Crystal & Symmetry & Method & Result \\
\hline
MgCr2Pd9 & P4/mmm & r2SCAN meta-GGA & ⟨q$_{Bader}$⟩(Mg) 1.62 e; ⟨q$_{Bader}$⟩(Cr) 1.03 e; ⟨q$_{Bader}$⟩(Pd) -0.41 e \\
LaRuZn & P-62m & r2SCAN meta-GGA & ⟨q$_{Bader}$⟩(La) 1.24 e; ⟨q$_{Bader}$⟩(Ru) -1.15 e; ⟨q$_{Bader}$⟩(Zn) -0.09 e \\
Ca2Zn6Sn & P-3m1 & r2SCAN meta-GGA & ⟨q$_{Bader}$⟩(Ca) 1.36 e; ⟨q$_{Bader}$⟩(Zn) -0.31 e; ⟨q$_{Bader}$⟩(Sn) -0.84 e \\
trigonal LaMg$_2$Bi$_2$ & P$\bar{3}$m1 & r2SCAN+rVV10 & ⟨q$_{Bader}$⟩(La) 1.42 e; ⟨q$_{Bader}$⟩(Mg) 1.51 e; ⟨q$_{Bader}$⟩(Bi) -2.22 e \\
triclinic CeHfV$_2$O$_6$ & P1 & r2SCAN+U & ⟨q$_{Bader}$⟩(Ce) 2.11 e; ⟨q$_{Bader}$⟩(Hf) 2.66 e; ⟨q$_{Bader}$⟩(V) 1.74 e; ⟨q$_{Bader}$⟩(O) -1.37 e \\
orthorhombic Ce$_2$Ru$_2$Pb & Cmmm & r2SCAN meta-GGA & ⟨q$_{Bader}$⟩(Ce) 1.20 e; ⟨q$_{Bader}$⟩(Ru) -0.93 e; ⟨q$_{Bader}$⟩(Pb) -0.53 e \\
orthorhombic UW$_3$O$_{11}$ & Pmma & r2SCAN+U & ⟨q$_{Bader}$⟩(U) 2.95 e; ⟨q$_{Bader}$⟩(W) 3.17 e; ⟨q$_{Bader}$⟩(O) -1.13 e \\
triclinic C$_{30}$H$_{22}$Co$_2$N$_4$O$_{10}$ & P$\bar{1}$ & r2SCAN+rVV10 & ⟨q$_{Bader}$⟩(N) -1.33 e; ⟨q$_{Bader}$⟩(H) 0.20 e; ⟨q$_{Bader}$⟩(Co) 1.40 e; ⟨q$_{Bader}$⟩(C) 0.36 e; ⟨q$_{Bader}$⟩(O) -1.27 e \\
tetragonal Ca$_2$NbPt$_3$Si$_4$ & P$\bar{4}$m2 & r2SCAN meta-GGA & ⟨q$_{Bader}$⟩(Ca) 1.43 e; ⟨q$_{Bader}$⟩(Nb) 1.02 e; ⟨q$_{Bader}$⟩(Pt) -1.88 e; ⟨q$_{Bader}$⟩(Si) 0.44 e \\
monoclinic C$_8$H$_{14}$ClNO & P2$_1$ & r2SCAN+rVV10 & ⟨q$_{Bader}$⟩(C) 0.01 e; ⟨q$_{Bader}$⟩(H) 0.22 e; ⟨q$_{Bader}$⟩(O) -1.24 e; ⟨q$_{Bader}$⟩(N) -1.22 e; ⟨q$_{Bader}$⟩(Cl) -0.75 e \\
orthorhombic CuAuAl$_2$ & Pmm2 & r2SCAN meta-GGA & ⟨q$_{Bader}$⟩(Cu) -0.96 e; ⟨q$_{Bader}$⟩(Au) -2.07 e; ⟨q$_{Bader}$⟩(Al) 1.52 e \\
rhombohedral Au$_5$Zn$_5$Al$_2$ & R$\bar{3}$m & r2SCAN meta-GGA & ⟨q$_{Bader}$⟩(Au) -1.23 e; ⟨q$_{Bader}$⟩(Zn) 0.50 e; ⟨q$_{Bader}$⟩(Al) 1.82 e \\